Benchmark for Co4Zr4Si7 (I4/mmm)

Lattice constant c
- measured: 5.09 Å (Co4Zr4Ge7 type)
- calculated, GGA-PBE: 5.079 Å

Lattice constant a
- measured: 12.935 Å (Co4Zr4Ge7 type)
- calculated, GGA-PBE: 12.94 Å